Simulation summary

We ran LAK on r²SCAN geometries on an O atom (bonded to 2 In and 1 Ga; 3.38 Å from the defect) at an O vacancy holding one H (charge -1; as H on metal; the missing O was bonded to 1 In, 1 Ga and 1 Zn; nearest metals In at 1.6 Å, Ga at 1.7 Å, Zn at 2.5 Å, Zn at 2.7 Å and Ga at 3.7 Å) in a-InGaZnO4 (remark: such values missed their lab check; a learned potential made the glass; metals trap two of the electrons, and in HSE06 such forms are almost never as stable as charge +1) and found that its ¹⁷O QCC (C_Q) is 5.23 MHz.